Calculated properties

CoCp(CO)2 adsorbed on amorphous SiO2 with 4.1 OH per nm², coverage 0.69 per nm², intact; r2SCAN+rVV10 (remark: one small patch, and a learned potential made the glass; the surface is metastable, as it has a lower form); shortest hydrogen bond donated by surface O-H groups, H···O distance 2.02 angstrom; largest Δr(Co–C) upon adsorption 0.052 angstrom; largest Δr(C–C) upon adsorption 0.036 angstrom